Simulation summary

Task: estimate the PBEsol, harmonic result for AlCsI4 (I-4, tetragonal).
Answer: lowest non-acoustic phonon frequency at Γ using the PBEsol functional (negative values denote imaginary modes) 18 cm^-1, highest Γ-point phonon frequency without LO-TO splitting (PBEsol) 330 cm^-1, lowest phonon frequency at cell-doubling q-points (PBEsol, negative if imaginary) 8 cm^-1, largest imaginary phonon frequency from PBEsol (shown as negative, 0 if none) 0 cm^-1, highest phonon frequency calculated with PBEsol 350 cm^-1 and mean vibrational frequency calculated with the PBEsol functional 97 cm^-1

Task: estimate the PBEsol, harmonic result for ScLu2RbO5 (P-6m2, hexagonal).
Answer: lowest non-acoustic phonon frequency at Γ using the PBEsol functional (negative values denote imaginary modes) 52 cm^-1, highest Γ-point phonon frequency without LO-TO splitting (PBEsol) 616 cm^-1, lowest phonon frequency at cell-doubling q-points (PBEsol, negative if imaginary) 26 cm^-1, largest imaginary phonon frequency from PBEsol (shown as negative, 0 if none) 0 cm^-1, highest phonon frequency calculated with PBEsol 704 cm^-1 and mean vibrational frequency calculated with the PBEsol functional 291 cm^-1

Task: estimate the PBEsol, harmonic result for BeLiN (R3m, rhombohedral).
Answer: lowest non-acoustic phonon frequency at Γ using the PBEsol functional (negative values denote imaginary modes) 443 cm^-1, highest Γ-point phonon frequency without LO-TO splitting (PBEsol) 862 cm^-1, lowest phonon frequency at cell-doubling q-points (PBEsol, negative if imaginary) 172 cm^-1, largest imaginary phonon frequency from PBEsol (shown as negative, 0 if none) 0 cm^-1, highest phonon frequency calculated with PBEsol 1048 cm^-1 and mean vibrational frequency calculated with the PBEsol functional 556 cm^-1

Q: What does PBEsol, harmonic give for Cr2SiO4 (Fddd, orthorhombic) (element: Si)?
A: The lowest non-acoustic phonon frequency at Γ using the PBEsol functional (negative values denote imaginary modes) is 70 cm^-1, the highest Γ-point phonon frequency without LO-TO splitting (PBEsol) is 936 cm^-1, the lowest phonon frequency at cell-doubling q-points (PBEsol, negative if imaginary) is 99 cm^-1, the largest imaginary phonon frequency from PBEsol (shown as negative, 0 if none) is 0 cm^-1, the highest phonon frequency calculated with PBEsol is 1007 cm^-1 and the mean vibrational frequency calculated with the PBEsol functional is 437 cm^-1.